DFT results

According to DFT-PBEsol, a neutral Zn vacancy defect in monoclinic Ga2Sr2Zn (space group C2/m, No. 12) (30 atoms per supercell) has a density of states within about 0.4 eV of the Fermi level of 0.645 states/eV per atom.
At the DFT-PBEsol level, NiCu2Zn3 (space group P4/mmm) shows an elastic constant C33 of 166.1 GPa, an elastic constant C44 of 93.37 GPa, a Poisson's ratio (Hill average) of 0.341, a longitudinal speed of sound in a polycrystal of 4.946 km/s, a transverse speed of sound in a polycrystal of 2.429 km/s and an elastic Debye temperature of 354.4 K.
At the SevenNet-l3i5 (machine-learned potential) level, I replacing S in tetragonal ordered KNaS0.5Se0.5 (space group P4mm, No. 99) (1 out of 4) shows a substitution energy of -0.3 eV.
At the DFT (LDA) level, the (110) facet of cubic AlTiZr2 (space group Fm-3m, No. 225) (9.5 Å thick) (remark: doubtful: it includes the strain energy of another functional's geometry) shows a surface energy of 1.8 J/m².
According to DFT-PBEsol, MnNi4Si4Ge2 (space group C2) has a volume of 14 Å³ per atom.
According to HISS, the (110) facet of tetragonal CoFe2Ni2Pt (space group P4mm, No. 99) (7.3 Å thick) has a calculated band gap of 0.0 eV.
At the DFT-PBEsol level, the (010) facet of orthorhombic Ir5Mn (space group Cmmm, No. 65) (11.4 Å thick) shows a net magnetic moment of 0.3 μB per atom.
According to DFT-HSE06, S replacing N (next to 4 Al) in monoclinic Al3Ga4N3P4 (space group Cm, No. 8) (1 out of 9) (remark: doubtful) has a net spin moment of the cell of 0.500 μB and a largest spin moment on one atom of 0.020 μB.